First-principles data

Compound	Symmetry	System	Method	Remark	Result
low quartz (SiO₂)	-	Nb-on-Si substitution, total magnetic moment 0 μB for q = +1 and 1 μB for q = 0	DD-r2SCAN	the carrier changes its orbital on the way; such barriers missed their lab check, and real ones can be far lower	Marcus barrier for electron capture in charge state +1 1.35 eV
monoclinic HfO2	P21/c	interstitial Hf, net spin 0 μB at charge +4 and 1 μB at charge +3	HSE06 hybrid DFT	an unsure charge correction; such barriers missed their lab check, and real ones can be far lower	Marcus barrier for electron capture in charge state +4 0.79 eV
4H-SiC	P63mc	vacancy of C, on the quasi-cubic site of C, net spin 0 μB at charge +2 and 1 μB at charge +1	r2SCAN meta-GGA	such barriers missed their lab check, and real ones can be far lower	Marcus barrier for electron capture in charge state +2 0.33 eV; height of the crossing point above the initial-state minimum in the configuration coordinate diagram, hole capture at q = +1 0.20 eV; non-radiative hole-capture barrier by Marcus theory, starting from charge state +1 0.21 eV
wurtzite GaN	P6₃mc, hexagonal	Ir-on-Ga substitution, total magnetic moment 1 μB for q = +1 and 2 μB for q = 0	HSE06 hybrid DFT	such barriers missed their lab check, and real ones can be far lower	Marcus barrier for electron capture in charge state +1 0.19 eV; non-radiative hole-capture barrier by Marcus theory, starting from charge state 0 0.71 eV
β-Si₃N₄	-	interstitial Ir, total magnetic moment 0 μB for q = -1 and 1 μB for q = -2	HISS	one charge is never the lowest (negative U); from an extrapolated curve; such barriers missed their lab check, and real ones can be far lower	Marcus barrier for electron capture in charge state -1 0.09 eV; non-radiative hole-capture barrier by Marcus theory, starting from charge state -2 2.46 eV
diamond cubic Si	Fd-3m	vacancy of Si, net spin 0 μB at charge 0 and 1 μB at charge -1	DD-r2SCAN	the spin is unsure; a lower electronic state was found; such barriers missed their lab check, and real ones can be far lower	Marcus barrier for electron capture in charge state 0 0.09 eV; non-radiative hole-capture barrier by Marcus theory, starting from charge state -1 0.43 eV
sapphire (Al₂O₃)	-	Cd-on-Al substitution, total magnetic moment 1 μB for q = 0 and 0 μB for q = -1	HISS	such barriers missed their lab check, and real ones can be far lower	non-radiative hole-capture barrier by Marcus theory, starting from charge state -1 0.03 eV
beta-Ga2O3	C2/m	interstitial N, net spin 1 μB at charge 0 and 0 μB at charge -1, in a metastable form at charge -1	DD-r2SCAN	the host also self-traps holes; such barriers missed their lab check, and real ones can be far lower	non-radiative hole-capture barrier by Marcus theory, starting from charge state -1 1.69 eV